Compound, Symmetry, Case, Functional, Remark, Result
pyrite-type CoTe₂, -, "(110) slab, 6.7 Å film", DFT (PBE), -, average nearest-neighbour interatomic distance 2.517 Å; separation of the film's two opposite outermost atomic planes 6.560 Å; smallest interatomic separation 2.442 Å
CoTi, "Pm3̄m, no. 221", "(110) slab, 4.2 Å film", DFT (PBEsol), doubtful, average nearest-neighbour interatomic distance 2.359 Å; separation of the film's two opposite outermost atomic planes 2.137 Å; smallest interatomic separation 2.359 Å
B2 RhY, "Pm3̄m, no. 221", "(110) slab, 9.6 Å film", DFT (PBEsol), -, average nearest-neighbour interatomic distance 2.839 Å; separation of the film's two opposite outermost atomic planes 7.329 Å; smallest interatomic separation 2.774 Å
O₄SiTi, "Cmmm, no. 65", "(010) slab, 9.4 Å film", DFT-LDA, -, average nearest-neighbour interatomic distance 1.804 Å; separation of the film's two opposite outermost atomic planes 8.556 Å; smallest interatomic separation 1.698 Å
GaP, -, "(110) slab, 5.8 Å film", DFT (PBE), -, average nearest-neighbour interatomic distance 2.361 Å; separation of the film's two opposite outermost atomic planes 4.312 Å; smallest interatomic separation 2.344 Å
GaTe₂Tl, "I4/mcm, no. 140", "(101) slab, 10.5 Å film", DFT (PBEsol), -, average nearest-neighbour interatomic distance 2.755 Å; separation of the film's two opposite outermost atomic planes 8.910 Å; smallest interatomic separation 2.482 Å
AsIn, "Pa3̄, no. 205", "(001) slab, 7.5 Å film", r2SCAN meta-GGA, "doubtful: the cells may differ in a second way, such as a distortion that only some of them made, so their differences needn't come from the stated change", average nearest-neighbour interatomic distance 2.618 Å; separation of the film's two opposite outermost atomic planes 6.782 Å; smallest interatomic separation 2.605 Å
CSi₂, "Imm2, no. 44", "(100) slab, 4.8 Å film", DFT (PBE), -, average nearest-neighbour interatomic distance 1.940 Å; separation of the film's two opposite outermost atomic planes 4.278 Å; smallest interatomic separation 1.815 Å
As₃In₅P₂, "R3m, no. 160", "(112̄0) slab, 8.5 Å film", DFT (PBEsol), -, average nearest-neighbour interatomic distance 2.571 Å; separation of the film's two opposite outermost atomic planes 7.094 Å; smallest interatomic separation 2.513 Å
As₄Ga₅Sb, "Cm, no. 8", "(010) slab, 8.3 Å film", DFT (PBE), -, average nearest-neighbour interatomic distance 2.500 Å; separation of the film's two opposite outermost atomic planes 7.084 Å; smallest interatomic separation 2.464 Å
SeTe, "P4/mmm, no. 123", "(110) slab, 17.2 Å film", DFT (PBEsol), -, average nearest-neighbour interatomic distance 2.821 Å; separation of the film's two opposite outermost atomic planes 14.52 Å; smallest interatomic separation 2.753 Å
HfSe₄Zr, "P2₁/m, no. 11", "ultrathin sheet, 1 layer", PBE+D3(BJ), -, average nearest-neighbour interatomic distance 2.678 Å; thickness d from the bottommost to the topmost atom 3.190 Å; lattice constant a 3.750 Å; unit-cell parameter b 12.95 Å